## Al₅In₂P₂As₅ in Cm, monoclinic, neutral indium self-interstitial, 42-atom supercell
DFT-HSE06 results
calculated largest E_g near the Fermi energy: 0.928 eV
calculated E_gap (HOMO-LUMO): 0.000 eV